Simulation summary

crystal	system	functional	result
Cu–Hg pair (neutral atoms, isolated)	best candidate found for the electronic ground state	scalar-relativistic r²SCAN	splitting between the two lowest-energy electron configurations found (R = 1.2 Å) 0.33 eV; splitting between the two lowest-energy electron configurations found (R = 1.3 Å) 0.28 eV; splitting between the two lowest-energy electron configurations found (R = 1.4 Å) 0.71 eV
Zr–Mo pair (neutral atoms, isolated)	best candidate found for the electronic ground state	scalar-relativistic r²SCAN	splitting between the two lowest-energy electron configurations found (R = 2 Å) 0.24 eV
Na–Rh pair (neutral atoms, isolated)	best candidate found for the electronic ground state	scalar-relativistic r²SCAN	splitting between the two lowest-energy electron configurations found (R = 0.2 Å) 0.01 eV; splitting between the two lowest-energy electron configurations found (R = 0.25 Å) 0.08 eV; splitting between the two lowest-energy electron configurations found (R = 0.3 Å) 0.10 eV; splitting between the two lowest-energy electron configurations found (R = 0.35 Å) 0.33 eV; splitting between the two lowest-energy electron configurations found (R = 0.4 Å) 0.76 eV; splitting between the two lowest-energy electron configurations found (R = 0.6 Å) 0.03 eV
Be–Sn pair (neutral atoms, isolated)	best candidate found for the electronic ground state	scalar-relativistic r²SCAN	splitting between the two lowest-energy electron configurations found (R = 0.2 Å) 0.59 eV; splitting between the two lowest-energy electron configurations found (R = 0.25 Å) 0.01 eV; splitting between the two lowest-energy electron configurations found (R = 0.3 Å) 0.75 eV; splitting between the two lowest-energy electron configurations found (R = 0.5 Å) 0.70 eV; splitting between the two lowest-energy electron configurations found (R = 0.6 Å) 0.26 eV; splitting between the two lowest-energy electron configurations found (R = 0.7 Å) 0.07 eV
Ge–Ag pair (neutral atoms, isolated)	best candidate found for the electronic ground state	scalar-relativistic r²SCAN	splitting between the two lowest-energy electron configurations found (R = 1.8 Å) 0.42 eV; splitting between the two lowest-energy electron configurations found (R = 2 Å) 0.56 eV; splitting between the two lowest-energy electron configurations found (R = 2.2 Å) 0.64 eV
an isolated pair of neutral Ga and Kr atoms	lowest electronic state found	scalar-relativistic r²SCAN	splitting between the two lowest-energy electron configurations found (R = 0.25 Å) 0.78 eV; splitting between the two lowest-energy electron configurations found (R = 0.4 Å) 0.74 eV; splitting between the two lowest-energy electron configurations found (R = 0.5 Å) 0.78 eV; splitting between the two lowest-energy electron configurations found (R = 0.6 Å) 0.48 eV; splitting between the two lowest-energy electron configurations found (R = 0.7 Å) 0.61 eV; splitting between the two lowest-energy electron configurations found (R = 0.8 Å) 0.92 eV
Te–Hf pair (neutral atoms, isolated)	best candidate found for the electronic ground state	scalar-relativistic r²SCAN	splitting between the two lowest-energy electron configurations found (R = 2.4 Å) 0.26 eV
H–Fe pair (neutral atoms, isolated)	best candidate found for the electronic ground state	scalar-relativistic r²SCAN	splitting between the two lowest-energy electron configurations found (R = 0.6 Å) 0.23 eV; splitting between the two lowest-energy electron configurations found (R = 0.7 Å) 0.28 eV; splitting between the two lowest-energy electron configurations found (R = 0.8 Å) 0.28 eV; splitting between the two lowest-energy electron configurations found (R = 0.9 Å) 0.27 eV; splitting between the two lowest-energy electron configurations found (R = 1 Å) 0.21 eV; splitting between the two lowest-energy electron configurations found (R = 1.1 Å) 0.10 eV
B–W pair (neutral atoms, isolated)	best candidate found for the electronic ground state	scalar-relativistic r²SCAN	splitting between the two lowest-energy electron configurations found (R = 1.6 Å) 0.68 eV; splitting between the two lowest-energy electron configurations found (R = 1.8 Å) 0.02 eV
an isolated pair of neutral Mo atoms	lowest electronic state found	scalar-relativistic r²SCAN	splitting between the two lowest-energy electron configurations found (R = 0.3 Å) 0.20 eV; splitting between the two lowest-energy electron configurations found (R = 0.35 Å) 0.91 eV; splitting between the two lowest-energy electron configurations found (R = 0.4 Å) 0.33 eV; splitting between the two lowest-energy electron configurations found (R = 0.45 Å) 0.47 eV; splitting between the two lowest-energy electron configurations found (R = 0.5 Å) 0.11 eV; splitting between the two lowest-energy electron configurations found (R = 0.6 Å) 0.22 eV
Na–Ge pair (neutral atoms, isolated)	best candidate found for the electronic ground state	scalar-relativistic r²SCAN	splitting between the two lowest-energy electron configurations found (R = 1 Å) 0.09 eV; splitting between the two lowest-energy electron configurations found (R = 1.1 Å) 0.04 eV; splitting between the two lowest-energy electron configurations found (R = 1.2 Å) 0.01 eV; splitting between the two lowest-energy electron configurations found (R = 1.3 Å) 0.05 eV; splitting between the two lowest-energy electron configurations found (R = 1.4 Å) 0.15 eV; splitting between the two lowest-energy electron configurations found (R = 1.5 Å) 0.30 eV
an isolated pair of neutral B and Pt atoms	lowest electronic state found	scalar-relativistic r²SCAN	splitting between the two lowest-energy electron configurations found (R = 0.2 Å) 0.14 eV; splitting between the two lowest-energy electron configurations found (R = 0.25 Å) 0.06 eV; splitting between the two lowest-energy electron configurations found (R = 0.3 Å) 0.31 eV; splitting between the two lowest-energy electron configurations found (R = 0.35 Å) 0.87 eV
Tc–Ba pair (neutral atoms, isolated)	best candidate found for the electronic ground state	scalar-relativistic r²SCAN	splitting between the two lowest-energy electron configurations found (R = 1.5 Å) 0.82 eV; splitting between the two lowest-energy electron configurations found (R = 2 Å) 0.22 eV; splitting between the two lowest-energy electron configurations found (R = 2.2 Å) 0.52 eV
an isolated pair of neutral Ru and Rh atoms	lowest electronic state found	scalar-relativistic r²SCAN	splitting between the two lowest-energy electron configurations found (R = 0.7 Å) 0.03 eV; splitting between the two lowest-energy electron configurations found (R = 0.8 Å) 0.26 eV; splitting between the two lowest-energy electron configurations found (R = 0.9 Å) 0.28 eV; splitting between the two lowest-energy electron configurations found (R = 1 Å) 0.04 eV; splitting between the two lowest-energy electron configurations found (R = 1.1 Å) 0.24 eV; splitting between the two lowest-energy electron configurations found (R = 1.2 Å) 0.48 eV
Ar–Se pair (neutral atoms, isolated)	best candidate found for the electronic ground state	scalar-relativistic r²SCAN	splitting between the two lowest-energy electron configurations found (R = 3.25 Å) 0.13 eV
Zr–Pd pair (neutral atoms, isolated)	best candidate found for the electronic ground state	scalar-relativistic r²SCAN	splitting between the two lowest-energy electron configurations found (R = 0.9 Å) 0.80 eV; splitting between the two lowest-energy electron configurations found (R = 1 Å) 0.64 eV; splitting between the two lowest-energy electron configurations found (R = 1.1 Å) 0.36 eV; splitting between the two lowest-energy electron configurations found (R = 1.3 Å) 0.03 eV; splitting between the two lowest-energy electron configurations found (R = 1.4 Å) 0.26 eV; splitting between the two lowest-energy electron configurations found (R = 1.5 Å) 0.45 eV
an isolated pair of neutral Ca and Zn atoms	lowest electronic state found	scalar-relativistic r²SCAN	splitting between the two lowest-energy electron configurations found (R = 2.8 Å) 0.32 eV; splitting between the two lowest-energy electron configurations found (R = 3 Å) 0.54 eV; splitting between the two lowest-energy electron configurations found (R = 3.25 Å) 0.76 eV
an isolated pair of neutral I and Tl atoms	lowest electronic state found	scalar-relativistic r²SCAN	splitting between the two lowest-energy electron configurations found (R = 0.45 Å) 0.22 eV; splitting between the two lowest-energy electron configurations found (R = 0.5 Å) 0.01 eV; splitting between the two lowest-energy electron configurations found (R = 0.6 Å) 0.49 eV; splitting between the two lowest-energy electron configurations found (R = 0.8 Å) 0.44 eV; splitting between the two lowest-energy electron configurations found (R = 0.9 Å) 0.43 eV
Al–Pb pair (neutral atoms, isolated)	best candidate found for the electronic ground state	scalar-relativistic r²SCAN	splitting between the two lowest-energy electron configurations found (R = 0.45 Å) 0.62 eV; splitting between the two lowest-energy electron configurations found (R = 0.5 Å) 0.41 eV; splitting between the two lowest-energy electron configurations found (R = 0.6 Å) 0.89 eV; splitting between the two lowest-energy electron configurations found (R = 0.9 Å) 0.40 eV; splitting between the two lowest-energy electron configurations found (R = 1 Å) 0.25 eV; splitting between the two lowest-energy electron configurations found (R = 1.1 Å) 0.67 eV
an isolated pair of neutral Cd and Hf atoms	lowest electronic state found	scalar-relativistic r²SCAN	splitting between the two lowest-energy electron configurations found (R = 2.8 Å) 0.17 eV
Se–Hf pair (neutral atoms, isolated)	best candidate found for the electronic ground state	scalar-relativistic r²SCAN	splitting between the two lowest-energy electron configurations found (R = 0.8 Å) 0.98 eV; splitting between the two lowest-energy electron configurations found (R = 0.9 Å) 0.19 eV; splitting between the two lowest-energy electron configurations found (R = 1 Å) 0.61 eV; splitting between the two lowest-energy electron configurations found (R = 1.1 Å) 0.32 eV; splitting between the two lowest-energy electron configurations found (R = 1.2 Å) 0.41 eV; splitting between the two lowest-energy electron configurations found (R = 1.3 Å) 0.28 eV
Li–N pair (neutral atoms, isolated)	best candidate found for the electronic ground state	scalar-relativistic r²SCAN	splitting between the two lowest-energy electron configurations found (R = 1.1 Å) 0.25 eV; splitting between the two lowest-energy electron configurations found (R = 1.4 Å) 0.66 eV; splitting between the two lowest-energy electron configurations found (R = 1.5 Å) 0.34 eV
Kr–Os pair (neutral atoms, isolated)	best candidate found for the electronic ground state	scalar-relativistic r²SCAN	splitting between the two lowest-energy electron configurations found (R = 2.6 Å) 0.19 eV; splitting between the two lowest-energy electron configurations found (R = 2.8 Å) 0.19 eV; splitting between the two lowest-energy electron configurations found (R = 3 Å) 0.19 eV; splitting between the two lowest-energy electron configurations found (R = 3.25 Å) 0.13 eV
Cd–La pair (neutral atoms, isolated)	best candidate found for the electronic ground state	scalar-relativistic r²SCAN	splitting between the two lowest-energy electron configurations found (R = 1.5 Å) 0.02 eV; splitting between the two lowest-energy electron configurations found (R = 1.6 Å) 0.14 eV; splitting between the two lowest-energy electron configurations found (R = 1.8 Å) 0.03 eV; splitting between the two lowest-energy electron configurations found (R = 2 Å) 0.11 eV; splitting between the two lowest-energy electron configurations found (R = 2.2 Å) 0.21 eV; splitting between the two lowest-energy electron configurations found (R = 2.4 Å) 0.29 eV